First-principles data

| crystal | case | theory | remark | defect level (+2/+1) above E_V of a-InGaZnO₄ [eV] | defect level (+1/0) above E_V of a-InGaZnO₄ [eV] |
|---|---|---|---|---|---|
| O vacancy near the amorphous SiO₂/amorphous InGaZnO₄ interface (model 2) | 5.7 angstroms inside the SiO₂ (amorphous) from interface 2 | HISS | one site in one model; a metastable level in HSE06; the same calculation in HSE06 missed its lab check | 3.35 | 2.80 |